Simulation summary

| Formula | Symmetry | Method | Result |
|---|---|---|---|
| PaIO6 | R-3 | r²SCAN | closest I–O contact distance 1.87 angstrom; closest Pa–O contact distance 2.16 angstrom |
| ScMgPd14 | P4/mmm | r²SCAN | imaginary part of the dielectric constant due to interband transitions at 3 eV 13; imaginary part of the dielectric constant due to interband transitions at 5 eV 5.6 |
| MnFe3Ga2 | C2/c | r²SCAN | manganese 3d density of states at the Fermi energy per eV per manganese atom 0.48; iron 3d density of states at the Fermi energy per eV per iron atom 0.42; gallium 4s density of states at the Fermi energy per eV per gallium atom 0.027; gallium 4p density of states at the Fermi energy per eV per gallium atom 0.17 |
| PuBrCl2 | Cc | r2SCAN+U | absolute local spin moment on Pu including SOC 4.56 μB; total spin moment M_spin with spin–orbit coupling (SOC) 4.85 μB per formula unit |